Simulation summary

At the r²SCAN level, C11b Cr2Al (I4/mmm) shows a density of states within about 0.2 eV of the Fermi level of 0.779 states/eV per atom and a mean Fermi velocity of 2.993 10⁵ m/s. At the r²SCAN level, Nb3 Si2 V3 (R32, no. 155) (constrained to the Ta<sub>3</sub>Nb<sub>3</sub>Si<sub>2</sub> lattice) shows a density of states within about 0.2 eV of the Fermi level of 1.417 states/eV per atom. According to GGA-PBE, In6GeS (P-6m2) has a density of states within about 0.2 eV of the Fermi level of 0.420 states/eV per atom. According to GGA-PBE, Ir1 Mn6 Pt1 (P-6m2, no. 187) has a density of states within about 0.2 eV of the Fermi level of 0.787 states/eV per atom. At the PBE+D3 level, In2 S1 (Pn-3m, no. 224) (remark: doubtful) shows a density of states within about 0.2 eV of the Fermi level of 0.970 states/eV per atom. According to r²SCAN, C1 Ge3 (P2/m, no. 10) (-1.2% equibiaxial strain in (001)) has a density of states within about 0.2 eV of the Fermi level of 0.140 states/eV per atom, an energy relative to the unstrained cell of 3.045 meV/atom and a mean in-plane stress, positive in tension of -2.333 GPa. According to LDA, ordered Si<sub>2.5</sub>Ge<sub>0.5</sub>C<sub>2</sub> (P3m1, no. 156) has a density of states within about 0.2 eV of the Fermi level of 0.186 states/eV per atom. At the RPBE level, Ge1 Ni2 Pt2 Si3 (Pm, no. 6) (uniaxial [010] strain of -0.8%) (remark: doubtful: the k-mesh, or the interpolation on it, may be too coarse) shows a density of states within about 0.2 eV of the Fermi level of 0.306 states/eV per atom.